DFT results

Task: estimate the DD-PBE0 on HSE06 geometries result for a W_Si center in diamond cubic Si (Fd-3m, No. 227) (charge 0, spin 1, about Td symmetry, nucleus: Si with 4 Si at 2.36 Å, 4.53 Å from the atom with the most spin, mean of 12 alike).
Answer: net unpaired spin inside the atomic Voronoi polyhedron 0.003 electrons

Q: What does hybrid DFT (HSE06) give for the (N_i–N_i) defect complex in 4H-CSi (4H polytype, charge -1, spin 1/2, about C1 symmetry, nucleus: Si with 4 C at 1.85 to 1.90 Å, 2.52 Å from the atom with the most spin) (remark: this charge is never the stable one)?
A: The net unpaired spin inside the atomic Voronoi polyhedron is 0.056 electrons, the s-orbital spin population in the atom's PAW sphere is 0.014 electrons, the p-orbital spin population in the atom's PAW sphere is 0.034 electrons and the N_d↑ − N_d↓ in the atom's PAW sphere is 0.003 electrons.